Computed values

Compound, Space group, Method, Theoretical energy band gap [eV]
Mn7Zr6, #12, r²SCAN, 0.00